{"formula": "zinc blende GaAs", "case": "Se_As defect, defect charge of +1", "xc": "HSE06", "on-site force constant of Se (in any direction) [eV/Å²]": 7.7}
{"formula": "cubic diamond (C)", "case": "Se_C defect, defect charge of +2", "xc": "r²SCAN", "on-site force constant of Se (in any direction) [eV/Å²]": 53.0}